Calculations on I atom transfer from adsorbed SiH2I to the Si-terminated (112) surface of tetragonal MoSi2, leaving SiH2* with r2SCAN+rVV10//rev-vdW-DF2 (remark: not checked against measurements) yield a ΔE_rxn (species adsorbed separately) of -0.57 eV.
Calculations on AlMe2Cl adsorbed on fluorinated monoclinic HfO2(-111), with 18.3 F per nm² (coverage 0.76 per nm², intact) with rev-vdW-DF2//r2SCAN+rVV10 (remark: not checked against measurements; the surface is metastable, as it has a lower form; a bond of the surface opens) yield an adsorption energy with respect to 1/2 (AlMe2Cl)2(g) of -0.52 eV.
Calculations on [Cu(OH)2(H2O)3]⁰(aq) (square pyramidal, doublet) with B3LYP-D4/C-PCM with no outer waters yield a highest ν_harm of 3841 cm-1.
Calculations on Cu_2 on the (101) surface of α-cristobalite SiO2 bearing 4.9 F atoms per nm² (unreacted with the surface) with HSE06+D3(BJ)//r2SCAN+rVV10 (remark: the same calculation in r2SCAN+rVV10 missed its lab check) yield an energy of the heaped or upright form less the flat-lying form of -0.04 eV.
Calculations on the aqueous cleavage of the Si-N bond of SiF3-NHSiH3 (a cluster model of silicon nitride) by HF2⁻ with NH4⁺ (3 further explicit waters, etchant at 1 mol/L, its parts already together, associative path) with LC-ωPBE-D3(BJ)/SMD//B3LYP-D4 (remark: this method missed its lab check; rough, as its top isn't a saddle; ωB97M-V's Si-N barriers are far below those from measured etch rates) yield a Gibbs free energy of activation ΔG‡ at 25 °C for the greatest climb from the reactants or any previously reached minimum of 38.0 kJ/mol and a log10 of the pseudo-first-order Eyring rate constant per bond in s⁻¹ at 25 °C and 1 mol/L preassociated etchant of 6.1.
With HSE06 ΔSCF on r2SCAN+rVV10 geometries, we obtain for a Si atom (bonded to 3 H and N, and to O of the surface) of intact adsorbed trisilylamine on am-InGaZnO4 with a surface OH concentration of 6.9 per nm² (coverage 0.86 per nm²) (remark: not checked against measurements; one small patch, and a learned potential made the glass; the surface is metastable, as it has a lower form; at best metastable, as a reacted form is lower) a Si 2p3/2 core-electron binding energy shift (ΔCEBE) relative to Si attached to 3 H and N in an isolated SiH3(NSi2H6) molecule of -1.30 eV.
With rev-vdW-DF2, we obtain for NF3 on clean CoSi2(111) with a Si-Co-Si trilayer termination (coverage 0.91 per nm², reacted: split into N (on Co and Si) and 3 × F (on Si), 3 F-N bonds opened) (remark: not checked against measurements; other products may be lower) an adsorption energy of the reacted state relative to the gas-phase molecule (negative if exothermic) of -10.27 eV.
Calculations on initially bare AlN(10-10), after adsorbing 19.4 H per nm² (0.93 nm² cell) with rev-vdW-DF2//r2SCAN+rVV10 (remark: a rebuilt layer, which a real surface needn't reach) yield a vacuum potential energy step change from the unmodified surface, relative to the deep-slab potential of 1.09 eV.
Calculations on NiTe (R-3m) (r2SCAN structure) with HSE06 + Boltzmann transport with a constant relaxation time (remark: the same calculation in r2SCAN missed its lab check on Hall coefficients for a constant mean free path; without dispersion, so weakly bound layers or chains may lie too far apart) yield a low-field Hall coefficient R0 for H ∥ a at T = 295 K of 1.25 ×10⁻¹⁰ m³/C, an ordinary Hall coefficient R0 in the low-field limit (T = 295 K, H ∥ c, negative for electrons) of 2.72 ×10⁻¹⁰ m³/C and a low-field ordinary Hall constant at 295 K, averaged over field directions (positive if hole-like) of 1.74 ×10⁻¹⁰ m³/C.
Calculations on MoCl5 adsorbed on a full inhibitor layer of phenol (bound by phenol + OH* → C6H5O* + H2O; 3.6 per nm²), less one molecule per cell, on amorphous Al2O3 film surface with an areal OH density of 7.2/nm² (1.11 nm² cell, gas at 10 Pa) with transition-state theory on optB88-vdW//r2SCAN+rVV10 (remark: not checked against measurements; one patch of a glass that a learned potential made; the slab has a lower form; with estimated vibrations) yield a log10 of the fractional coverage of physisorbed or chemisorbed intact molecules in equilibrium with the gas at 400 °C, not counting reactions of -2.9.
With r2SCAN+rVV10, we obtain for H2O/β-Si3N4(0001) with 6.0 OH and 6.0 NH per nm² (coverage 0.67 per nm², intact) (remark: the surface is metastable, as it has a lower form) a net Bader charge of the adsorbate of 0.02 e and a VL shift upon adsorption of -0.59 eV.
With r2SCAN+rVV10, we obtain for a 2-atom Ir cluster on TiN(111), with a full layer of O in the places of the next N, and H on one O in three (unreacted with the surface) (remark: this method missed its lab check; rests on an intact structure that is metastable against reacting with the surface; an idealized termination) an energy of the heaped or upright form less the flat-lying form of 0.06 eV.
Calculations on the reaction CH3OH* → CH3O* + H* on Ni/Si-terminated NiSi(111) with RPBE//rev-vdW-DF2 (remark: not checked against measurements) yield a ΔE_rxn (species adsorbed separately) of -1.34 eV.
With ωB97M(2)//PBE0-D3(BJ), we obtain for the gas-phase reaction SbBr → Sb + Br a bond dissociation energy at 298 K (as an enthalpy) of 252.6 kJ/mol.
With r²SCAN, we obtain for an O atom (bonded to 2 Ga and 1 Zn; 2.82 Å from the defect) at an O vacancy holding one H (charge -1; as H on metal; the missing O was bonded to 1 Ga and 3 Zn; nearest metals Ga at 1.7 Å, Zn at 2.0 Å, Zn at 2.7 Å, Zn at 3.1 Å and Zn at 3.2 Å) in amorphous multicomponent oxide with In, Ga and Zn cations in a mole ratio of 1:3:6 (remark: not checked against measurements; a learned potential made the glass; it may ionize in a larger cell; metals trap two of the electrons, and in HSE06 such forms are almost never as stable as charge +1; without the cell's charged background, about 0.2 eV higher per unit of positive charge; with the core hole its sign may differ) an initial-state O 1s core-level binding energy shift relative to the O average in the defect-free film of 0.41 eV and a defect-induced initial-state shift in the O 1s binding energy of the same atom of 0.12 eV.
Calculations on wurtzite-type GaN with gadolinium substituted on 16.7% of the cation sites ((0001) film at +3% biaxial strain, one quasi-random Ga40Gd8N48 cell) with r2SCAN+rVV10 yield an average volume per cation of 25.59 Å³, a ratio of the c to the a lattice parameter of 1.519, a mean u parameter of 0.3919 and a mean of the two in-plane normal stresses (positive in tension) of 9.0 GPa.